zinc-blende cadmium selenide (space group F-43m, no. 216), -3% strain applied along the [110] axis by DFT (LDA) => lowest zone-centre optic mode frequency (negative when imaginary) 177.0 1/cm
SnHgZn3S3Te2 (space group Cm) by DFT-PBEsol => lowest zone-centre optic mode frequency (negative when imaginary) 18.48 1/cm
cubic cuprous oxide (space group Fm-3m, no. 225) by optB88-vdW => lowest zone-centre optic mode frequency (negative when imaginary) -318.1 1/cm
tetragonal ordered In₀.₂Ga₀.₄Al₀.₄As (space group I-4m2, no. 119), uniaxially strained by +3% along [110], zero transverse strain by GFN1-xTB (tight binding) => lowest zone-centre optic mode frequency (negative when imaginary) 33.89 1/cm
LiGaSeS (space group I212121), +1.5% biaxial strain in the (001) plane, other dimensions held by hybrid DFT (HSE06) => lowest zone-centre optic mode frequency (negative when imaginary) 92.33 1/cm
BaPtCu4 (space group P-6m2) by DFT-PBEsol => lowest zone-centre optic mode frequency (negative when imaginary) 67.64 1/cm, e-ph resistivity at 300 K (I ∥ ab) 22.33 μΩ cm, phonon contribution to the c-axis resistivity at 300 K 13.55 μΩ cm, EPC constant λ 0.210, electron mean free path (EMFP) at 300 K 12.71 nm
trigonal Pb₃Sn₃S₄Se₂ (space group P3m1, no. 156), +1% strain applied along the [0001] axis by N12 => lowest zone-centre optic mode frequency (negative when imaginary) 18.16 1/cm
monoclinic Pb₄O₂SBr₂ (space group C2/m, no. 12) by DFT-PBEsol => lowest zone-centre optic mode frequency (negative when imaginary) 45.81 1/cm, average ε_∞ 7.279, zero-frequency electronic refractive index (directional average) 2.698
rhombohedral tellurium disulfide (space group R-3m, no. 166), biaxial ε_∥ = -2%, (0001) plane by rVV10 => lowest zone-centre optic mode frequency (negative when imaginary) 80.47 1/cm
monoclinic ordered Mg₀.₅Cd₀.₅S₀.₂₅Te₀.₇₅ (space group Cm, no. 8) by DFT-PBEsol => lowest zone-centre optic mode frequency (negative when imaginary) 32.10 1/cm
Ba2ZnTe2F2 (space group P-4m2) by SevenNet-0 (machine-learned potential) => lowest zone-centre optic mode frequency (negative when imaginary) 50.20 1/cm
monoclinic ordered Sr₀.₅Ca₀.₅I₂ (space group P2/m, no. 10), biaxial ε_∥ = +2%, (100) plane by rev-vdW-DF2 => lowest zone-centre optic mode frequency (negative when imaginary) 34.84 1/cm